Simulation summary

Zr2Co2Al (space group P4/mbm) | DFT (r2SCAN) | Neel temperature 350 K | mean field temperature 683 K | Curie Weiss temperature 298 K
Ba3Sr2Ti5O15 (space group C2/m), on the r2SCAN structure | G0W0 from PBE | calculated band gap 3.30 eV; vs experimental value: Ba0.6Sr0.4TiO3 (alloy, Pm-3m): optical gap 3.1 eV (ceramic, UV-vis absorption)
rhombohedral Sb4Se3 (space group R-3m, no. 166), mobile holes (h⁺) | HSE06 + spin-orbit coupling | Seebeck coefficient at 600 K (doping 1e+21 per cm³) -2 μV/K
hexagonal intermetallic Sc6MnGa2 (space group P-62m, no. 189) | r²SCAN + spin-orbit coupling | orbital moments (spins along c, Mn) 0.012 μB | orbital moments (spins along a, Mn) 0.016 μB
orthorhombic Ca3Al2Ge2 (calcium aluminum germanide) (space group Immm, no. 71), mobile holes (h⁺) | HSE06 + spin-orbit coupling | Seebeck coefficient at 900 K (doping 1e+20 per cm³) -4 μV/K
monoclinic InNbO4 (indium niobium oxide) (space group C2/m, no. 12), tungsten-for-niobium substitution (WNb), growth conditions most conducive to defect formation | r²SCAN with HSE06 band edges (remark: further charges may be stable) | formation energy with Fermi level in mid gap -0.75 eV
tetragonal intermetallic V2CoRh (space group P4/mmm, no. 123) | r²SCAN + spin-orbit coupling | magnetic anisotropy constant 0.26 MJ/m³ | magnetic anisotropy energy 0.080 meV per magnetic atom
monoclinic Ag5AuTe4 (silver gold telluride) (space group C2/m, no. 12), 197Au Mössbauer resonance | r²SCAN+rVV10 | quadrupole splitting (Au) -2.45 mm/s | field gradient Vzz (Au) -22.9 ×10²¹ V/m² | field gradient's asymmetry (Au) 0.25
tetragonal intermetallic MnRh5Pd2 (space group I4/mmm, no. 139) | r²SCAN + spin-orbit coupling | magnetic anisotropy constant 0.16 MJ/m³ | magnetic anisotropy energy 0.11 meV per magnetic atom
collinsite (Ca2Mg(PO4)2·2H2O), vanadium-for-magnesium substitution | r²SCAN with HSE06 band edges | zero phonon line (electron capture at charge +1) 3.89 eV
orthorhombic Ag2NiCoF7 (silver nickel cobalt fluoride) (space group Imma, no. 74) | r²SCAN+U | electron mass (along c) 4.1 m_e | electron mass (along b) 12 m_e | electron mass (along a) 32 m_e
orthorhombic intermetallic BaIrBi3 (space group Pmn2_1, no. 31), 193Ir Mössbauer resonance | r²SCAN+rVV10 | quadrupole splitting (Ir) -1.46 mm/s | field gradient Vzz (Ir) -8.55 ×10²¹ V/m² | field gradient's asymmetry (Ir) 0.83
Pt(001) deposited on α-cristobalite-type SiO2(001) | r²SCAN+rVV10 (remark: this method failed a lab check: a work of adhesion's change between two substrates) | work of separation 0.51 J/m² | work of adhesion (at most twice the metal's surface energy) 0.51 J/m² | contact angle 143 degrees
orthorhombic Ba3Ti2O7 (barium titanium oxide) (space group Fmm2, no. 42), oxygen self-interstitial (O_i) | r²SCAN with HSE06 band edges (remark: further charges may be stable) | zero phonon line (electron capture at charge -1) 1.95 eV
La2Zr2O7 (space group Cmc21) | GW (G0W0 from r²SCAN) | calculated band gap 5.78 eV
Sr2(NO3)(OH)3 (space group P-62m), H vacancy | r²SCAN with HSE06 band edges | unpaired electrons (charge +1) 0.00 | unpaired electrons (charge 0) 1 | unpaired electrons (charge -1) 0.00